Computed values

amorphous SiO2 with 4.1 OH per nm², reaction O-H* + Zr(NMe2)4 → O-Zr(NMe2)3* + HNMe2 (first ligand exchange), 1.45 nm² cell; HSE06-D3(BJ)//r²SCAN+rVV10 (remark: not checked against measurements; one patch of a glass that a learned potential made); reactant Ead (negative for exothermic adsorption): -1.18 eV; ΔE_rxn (separated reactants → separated products, best site found): -2.01 eV
amorphous In-Ga-Zn oxide (In:Ga:Zn = 1:2:1), In atom (bonded to 5 O; 2.94 Å from the defect) at an O vacancy holding two H (charge +2; as one H on metal and a hydroxyl; the missing O was bonded to 1 In, 1 Ga and 1 Zn; nearest metals Zn at 1.9 Å, Ga at 2.1 Å, In at 2.9 Å, Ga at 3.3 Å and Ga at 3.3 Å); HSE06 on r²SCAN geometries (remark: such values missed their lab check, which had only other elements; a learned potential made the glass); C_Q (e²qQ/h) of ¹¹⁵In: 167 MHz
near-interface Si dangling bond with two Si and one Ge back-bonds at SiO2 on Si-strained Si0.5Ge0.5(001), 0.8 Å into the Si0.5Ge0.5 from interface 2, total charge +1, reaction: Si-H + H in a bond of the channel → bare Si + H2; r²SCAN + harmonic transition-state theory (remark: one path at one site in one model; only H's modes are counted; no tunnelling; the same calculation in HSE06 missed its lab check); ratio of reverse rate constants for H and D, kr(H)/kr(D), at 125 °C: 2.5; ratio of reverse rate constants for H and D, kr(H)/kr(D), at 400 °C: 2.2
ZnSe, Li on the Zn site neighboring Li on the Zn site, charge 0, Cs symmetry, local vibrational mode: the 3rd highest of 4; HSE06 at r²SCAN's lattice; harmonic mode frequency ω (64-site supercell, Brillouin zone sampled at one point): 426 cm-1
Cu substituting for Mo at the coincidence interface of tetragonal MoSi2(110) with O-terminated α-quartz SiO2(0001), substituting on the most compressed Mo site, one solute atom per 1.59 nm², matched at 9:7 surface cells, rotated by 19°, SiO2 strained by 4.4% and 4%; r²SCAN (remark: not checked against measurements; an idealized interface, with no sites tried inside the SiO2; the partner has distorted); energy change on moving the solute from a substitutional site in bulk MoSi2 to the segregation site: -1.28 eV
HfZrO4 in Pc, No. 7, N on the O site neighboring Sr on the Hf site, polar orthorhombic phase, Hf and Zr in alternate (001) planes, charge 0, spin 1/2, on the O site with 2 Hf and 1 Zr at a mean 2.11 Å, about C1 symmetry, nucleus: Hf with 7 O at 1.99 to 2.64 Å and 1 N at 2.17 Å, 2.17 Å from the atom with the most spin; DD-PBE0 on HSE06 geometries; Voronoi spin population of the atom: -0.003 electrons
thermal ALD of TiSi2 on Si-terminated C49-TiSi2(021) (axes a < c < b) from Ti(CH3)Cl3, then Si2H6, doses: 10 Pa for 2 s then 100 Pa for 10 s, with 5 s purges; a mean-field microkinetic model on optB88-vdW//rev-vdW-DF2 (worse than guessing on published processes) (remark: this model missed its lab check; the model has no sink for the precursor's carbon, so any that stays limits growth; no growth of TiSi2, with solid C favoured; that may be false, as this functional puts deposition too far uphill); net Si deposition per ALD cycle at 400 °C: 0.00 atoms/nm²; net Ti deposition per ALD cycle at 400 °C: 0.00 atoms/nm²
a Ge dangling bond (backed by three Ge) near the interface of SiO2 on Ge(001), 1.1 Å into the Ge from interface 2, total charge 0, reaction: Ge-H → bare Ge + H in a nearby bond; RPBE (remark: one path at one site in one model; the products have a lower arrangement; not checked against measurements); reverse reaction barrier: 0.44 eV; reaction energy: 1.13 eV
planar-constrained hexagonal h-GaN with 12.5% of the cations replaced by Mg and 4.17% by W, 0 GPa, Ga40Mg6W2N48 quasirandom supercell, single configuration; r²SCAN+rVV10; cell volume normalized per cation site: 22.45 Å3; axial ratio c/a: 1.389
layered hexagonal (held flat) ZnO with Ca on 41.7% of the cation sites, stress-free, one quasi-random Zn28Ca20O48 cell; DFT-LDA (remark: not checked against measurements); a: 3.593 angstrom; c lattice parameter: 4.545 angstrom
Nb2N in P-31m, No. 162, Na diffusion by exchange with a vacancy, replacing niobium, with a niobium-site vacancy as its partner; RPBE on r²SCAN geometries (remark: the same calculation in r2SCAN missed its lab check); activation energy of diffusion at a fixed vacancy concentration: 3.11 eV
Nb on W's site beside O on Se's site in free-standing monolayer 2H-WSe2; r²SCAN+rVV10 (remark: not checked against measurements); pairing energy (> 0 is attractive) for neutral pair from neutral constituents: 0.20 eV
a single Au adatom on hydroxylated α-Al2O3(0001), with 15.3 bridging OH per nm²; transition-state theory on r²SCAN+rVV10 (remark: this method missed its lab check on barriers); single-path hopping rate in the second most favorable direction at 25 °C: 32 s⁻¹; single-path hopping rate in the second most favorable direction at 100 °C: 5000 s⁻¹; single-path hopping rate in the second most favorable direction at 250 °C: 1.5e+06 s⁻¹; single-path hopping rate in the second most favorable direction at 400 °C: 3.7e+07 s⁻¹
Ta(110) with 3.3×10¹⁴ cm⁻² Cl adsorbed on the terrace, etch step *TaOCl2 + *Cl → TaOCl3(g) (the Ta is an adatom, and takes Cl from the terrace), 1.23 nm^2 surface supercell; r²SCAN+rVV10 (remark: not checked against measurements); activation barrier: 0.91 eV; reverse barrier from an intermediate: 0.29 eV; highest overall barrier between any state and a later state, with the desorption step counted: 5.08 eV
cleavage of the Ge–Ge bond in Ge(GeH3)(OH)2-GeH3 (Ge cluster model) by HF in aqueous solution, cluster-continuum, 1 added explicit waters, etchant at 1 M, direct pathway without adduct intermediate; ωB97M-V/C-PCM//B3LYP-D4 (remark: this method missed its lab check); Gibbs free energy of the reactant complex relative to the separated reactants at 25 °C: 18.3 kJ/mol; ΔG‡ relative to separated reactants at 25 °C (TS1: Ge–F forming, Ge–Ge breaking, H transfer): 192.3 kJ/mol; ΔG(separated reactants → intermediate) at 25 °C, with the bond cleaved and a new substituent on the central atom: 160.3 kJ/mol; Gibbs energy ΔG of transition state 2 (transfer of hydrogen) relative to the infinitely separated reactants at 25 °C: 161.0 kJ/mol; G_rel of the product complex (25 °C, reference: infinitely separated reactants): -7.2 kJ/mol
InAlP2 in P-4m2, No. 115, C on the In site; DD-RSH-CAM (remark: this method missed its lab check); highest stable charge state: 1 e; lowest charge state that is stable: -1 e